Computed values

4H-Ba$_{0.5}$Sr$_{0.5}$MnO$_3$; r2SCAN+U; largest atomic moment 2.55 μB; lead of parallel spins over the best other order -65 meV per magnetic atom
ilmenite-type zinc metagermanate; Boltzmann equation in r2SCAN; share of the lattice thermal conductivity that is tunnelling between modes at 300 K by the Boltzmann equation in r2SCAN 3.85 %; ratio of the lattice thermal conductivity in r2SCAN with dispersion forces at 300 K in the best direction to that in the worst 1.5; lattice thermal conductivity in r2SCAN with dispersion forces at 300 K in the worst direction 7.13 W/(m K); mean width of the phonons, as a share of their frequency, in r2SCAN with dispersion forces at 300 K 1.8 %; mean lattice thermal conductivity in r2SCAN (with dispersion forces for layers and chains) at 300 K 9.52 W/(m K)
Pb$_4$As$_3$ (R-3m); r2SCAN+rVV10; volume 28.1 Å³/atom
Sc$_2$SbS (P6$_3$/mmc); DFT (r2SCAN); volume 21.3 Å³/atom
yttrium orthoscandate (Pnma); DFT (r2SCAN); electronic permittivity 4.35; lowest optical vibration at Γ 96 cm⁻¹; highest vibration at Γ, with the longitudinal shift 705 cm⁻¹
TaVC (P3m1), (01-13) face; DFT (r2SCAN); surface energy 3.03 J/m2
disodium selenate (Fddd); hybrid DFT (HSE06); formation energy -1.39 eV/atom [experimental value: formation enthalpy -258 kcal/mol (298 K)]
ScMoO$_4$ (Pbcn); HSE06, on the structure from r2SCAN; electronic permittivity 6.34